PBE0-D3(BJ)//ωB97X-D3(BJ) run on removal of one oxygen atom from an isolated HfOCl molecule to leave HfCl (remark: not checked against measurements) finished: bond dissociation energy (BDE) at 0 K = 7.53 eV
DFT-HSE06 run on V_O in a-In-Ga-Zn-O (In:Ga:Zn = 2:3:1), averaged over 4 sites, each O site surrounded by 2 Ga + 1 Zn, Fermi level at the conduction band minimum, referenced to ½O2 (remark: a learned potential made the glass; not checked against measurements) finished: formation energy in charge state +2 = 3.53 eV
r2SCAN on r2SCAN+rVV10 geometries run on amorphous Si2N2O network, one H2O molecule, min.-energy site, 1 cell, d(center–nearest atom) = 2.37 Å in pristine glass, min. contact d(H···O) = 1.72 Å (remark: not checked against measurements; a learned potential made the glass; for the intact gas, which may also react with the glass) finished: solution energy E_sol (gas-phase reference, negative = bound) = -0.48 eV
PBEsol ΔSCF on r2SCAN+rVV10 geometries run on bare RuAl(110), O atom (bonded to C, and to Ru of the surface; one of 3 alike) of intact adsorbed tricarbonyl(1,3-cyclohexadiene)ruthenium, coverage 1.00 per nm² (remark: its lab check passed, but had no case like this) finished: O 1s core-electron binding energy (CEBE) from EF on a scale anchored to one measured line = 531.10 eV
DD-r2SCAN run on monoclinic ZrO2 (P21/c), S on O's site, on the O site with 3 Zr neighbours at a mean 2.09 Å, net spin 0 μB at charge +2 and 1 μB at charge +1 (remark: it has rearranged away from the named sites; a lower electronic state was found; one charge is never the lowest (negative U); the carrier changes its orbital on the way; such barriers missed their lab check, and real ones can be far lower) finished: electron capture barrier from Marcus theory (initial charge state +2) = 0.06 eV
B2GP-PLYP-D3(BJ)//ωB97X-D3(BJ) run on the gas-phase dissociative ionization e⁻ + Si(NMe2)3(OEt) → Si(NMe2)2(OEt) + NMe2⁺ + 2 e⁻ (remark: not checked against measurements; a ground state's spin is unsure; the ion is taken intact, though it has a lower isomer) finished: 0 K thermochemical limit for the reaction = 13.08 eV
ωB97X-D3(BJ) run on exit-channel complex of the gas-phase SiCl4 + AlI3 → SiCl3I + AlClI2 ligand exchange, spin singlet finished: molar entropy at 298 K and 1 bar referenced to the isolated reactants = -145.6 J/(mol K), Hirshfeld group charge Q of the atoms originating from the first reactant = -0.07 e
B3LYP-D4/C-PCM run on second transition state in the aqueous cleavage of the Si-Si bond of SiH2(OH)-SiF3 (a cluster model of silicon) by HF2⁻, 3 further explicit waters, etchant at 1 mol/L, associative path; at this point: Si-Si breaks finished: Si-Si bond distance (bond to the leaving group) = 2.894 Å, magnitude of the imaginary vibrational frequency = 57 cm-1
DFT-HSE06 run on Sc3NiSi3 (No. 12), r2SCAN-optimized geometry with lattice parameters b < a < c finished: resistivity times electron mean free path (same λ for all states, from the directional mean of the conductivity) = 24.9 ×10⁻¹⁶ Ω m²
r2SCAN on r2SCAN+rVV10 geometries run on bare AlN(10-10), surface N atom (bonded to H and 3 Al; level with the adsorbate-free surface's top heavy atom) beside reacted MeOH (split into CH3O (on Al) and H (on N)), coverage 1.08 per nm² (remark: other products may be lower) finished: Q_Bader of N (ground state) = -2.04 e, net Bader charge of the core-ionized nitrogen atom, core-hole charge included = -1.60 e
rev-vdW-DF2 run on dissociation step *COH → *OH + *C on the Si-terminated (110) facet of Mo5Si3 (remark: this method missed its lab check) finished: Ea from the adsorbed reactant = 1.20 eV
rev-vdW-DF2 run on the reaction Ti(CH3)Cl3* → TiCl3* + CH3* on Si-terminated C54-TiSi2(111) (remark: this method puts whole depositions too far uphill) finished: energy change of the surface reaction, each species adsorbed on its own = -0.31 eV
ωB97M-V/SMD//B3LYP-D4 run on Si(CH3)(OH)2-NHSiH3 (SiCN cluster model) + H2O at TS1 of aqueous Si-N bond cleavage, 3 further explicit waters, in pure water, associative path; at this point: Si-O forms and H transfer finished: Si-N WBO (bond to leaving group) = 0.41, central Si atomic charge (IAO) = 1.73 e, IAO-derived partial atomic charge on the N being displaced = -0.93 e, Wiberg bond index (WBI) for the incipient Si–O bond = 0.33
HSE06 on r2SCAN geometries run on amorphous form of InGaZnO4, O atom (bonded to 1 In and 3 Zn; 3.41 Å from the defect) at an O vacancy holding two H (charge +2; as one H on metal and a hydroxyl; the missing O was bonded to 2 In, 1 Ga and 1 Zn; nearest metals In at 2.0 Å, Zn at 2.1 Å, Ga at 2.3 Å, In at 2.8 Å and Zn at 3.2 Å) (remark: such values missed their lab check; a learned potential made the glass) finished: oxygen-17 quadrupolar coupling C_Q = 3.86 MHz
transition-state theory on optB88-vdW//r2SCAN+rVV10 run on amorphous SiO2 with 4.1 OH per nm², reaction [C2H3O2]* + HfCp(NMe2)3 → NMe2* + [C2H3O2]Hf(C5H5)(NMe2)2 (HfCp(NMe2)3 = (cyclopentadienyl)tris(dimethylamido)hafnium) at a full inhibitor layer of acetic acid (bound by AcOH + OH* → C2H3O2* + H2O; 3.4 per nm²), 1.45 nm² cell, gas at 10 Pa (remark: not checked against measurements; an unconfirmed saddle; one patch of a glass that a learned potential made; the slab has a lower form; with estimated vibrations) finished: common logarithm of the forward reaction rate coefficient (per second, from the adsorbed state) at 250 °C = 0.7
r2SCAN+rVV10 run on bare Mo(110), reaction MoCl5 → MoCl4* + Cl* at a full inhibitor layer of 1-octanethiol (bound by OctSH → C8H17S* + ½ H2; 5.9 per nm²), less one molecule per cell,, 1.54 nm² cell (remark: not checked against measurements; the inhibitors move aside, over an unknown barrier; the reference layer relaxed to a lower form; the top may be a constrained point on the way into the layer) finished: transition-state energy referenced to the reactants at infinite separation = -0.54 eV
LC-ωPBE-D3(BJ)/SMD//B3LYP-D4 run on Si–O bond cleavage by NH3 in the low-k organosilicate cluster model Si(CH3)(OH)2-OSiH3 in aqueous solution, 3 additional explicit H₂O, etchant at 1 mol L⁻¹, associative reaction path (remark: this method missed its lab check; the change with temperature is unreliable) finished: log10 of the pseudo-first-order Eyring rate constant per bond in s⁻¹ at 80 °C and 1 mol/L etchant = -5.5
DFT-HSE06 run on Si dangling bond (backed by three O) with added SH near the interface of SiO2 on the polar faces of 4H-SiC, a-SiO2, 4.6 Å from interface 1 with the Si-terminated (0001) face of 4H-SiC (remark: one site in one model; the site was built around H, so may be tight; a lower structure may be missing; not checked against measurements) finished: passivation reaction energy (negative if exothermic) exchanging atoms with orthorhombic S8 and H2 molecules (Fermi level at mid-gap of 4H-SiC) = -1.82 eV, passivation reaction energy (negative if exothermic) from H2S, releasing 1/2 H2 (Fermi level at mid-gap of 4H-SiC) = -1.39 eV
DFT-HSE06 run on cubic BN, boron vacancy defect (v_B), charge -1, spin 1, about Cs symmetry, nucleus: N with 3 B at 1.49 to 1.51 Å, 2.76 Å from the atom with the most spin finished: p-projected spin magnetization within the atom's PAW sphere = 0.260 electrons
optB88-vdW//rev-vdW-DF2 run on surface reaction CH2C(N)CHO(ads) + O(ads) → CH2C(N)CO(ads) + OH(ads) on Cu(111) (remark: not checked against measurements) finished: energy change of the surface reaction, each species adsorbed on its own = 0.36 eV
optB88-vdW//rev-vdW-DF2 run on breakdown of RuO(CH2CHCHCH2) already adsorbed on ruthenium (10-11) into RuO* and CH2CHCHCH2* (remark: the same calculation in rev-vdW-DF2 missed its lab check) finished: Ea from the adsorbed reactant = 0.95 eV
DFT-r2SCAN run on TaC (No. 225), B_i diffusion, B in 2-fold C coordination at the rate-determining saddle point for three-dimensional diffusion finished: partial charge on boron from Bader analysis = 1.03 e, V_Bader(B) = 4.0 Å³
r2SCAN+rVV10 run on HF* on rutile SnO2(110) fluorinated with 4.7 on-top and 4.7 bridging F per nm², adsorbed without dissociation, 0.78/nm² finished: shortest F-H···F hydrogen bond length, from the adsorbate's H to the acceptor = 1.75 Å, largest change in d(F–H) from the free to the adsorbed molecule = 0.017 Å
rev-vdW-DF2 run on CH2C(CH2)N adsorbed on Ni/Si-terminated NiSi(111) precovered with 13.0 Si per nm², 1.16 nm² cell finished: q_ads (Bader) = -2.15 e, work function change upon adsorption, ΔΦ = -0.19 eV, largest harmonic frequency of the adsorbed species = 3147 cm-1